{"formula": "Rb2AgBr3", "sg": "Pnma", "case": "neutral Ag vacancy, 48-atom cell", "xc": "DFT-r2SCAN", "remark": "doubtful", "net spin moment of the cell [μB]": 1}
{"formula": "intermetallic Fe₃Ni₄Al", "sg": "#12", "xc": "DFT-PBEsol", "density of states within about 0.4 eV of the Fermi level [states/eV per atom]": 0.833, "spin polarisation near the Fermi level [%]": -42.66, "largest spin moment on one atom [μB]": 2.497}
{"formula": "Li₂TlCl₃ (lithium thallium chloride)", "sg": "#71", "case": "(010) surface plane, 5.1 Å thick", "xc": "r2SCAN+SOC", "surface energy [J/m2]": 0.12}
{"formula": "MgNi₂Sb (magnesium nickel antimonide)", "sg": "#225", "case": "Ge-for-Sb substitution, sublattice concentration 1/8", "xc": "PET-MAD-S 1.6 (machine-learned potential)", "substitution energy [eV]": -0.21}
{"formula": "Zn3S2Se", "sg": "P3m1", "xc": "Stillinger-Weber (force field)", "volume [Å³/atom]": 20.9}
{"formula": "CrV₂WN₄ (chromium vanadium tungsten nitride)", "sg": "#187", "case": "S-for-N substitution (next to 3 V and 3 W), sublattice concentration 1/16", "xc": "DFT (LDA)", "density of states within about 0.4 eV of the Fermi level [states/eV per atom]": 0.536}
{"formula": "IrIn₂O₆ (iridium indium oxide)", "sg": "#136", "case": "(001) surface plane, 9.8 Å thick", "xc": "DFT-r2SCAN", "largest spin moment on one atom [μB]": 1.255, "density of states within about 0.2 eV of the Fermi level [states/eV per atom]": 0.166, "spin polarisation near the Fermi level [%]": -22.02}
{"formula": "ZrTa₂C₃ (zirconium tantalum carbide)", "sg": "#15", "case": "(010) surface plane, 9.6 Å thick", "xc": "r2SCAN+rVV10+SOC", "work function [eV]": 3.34}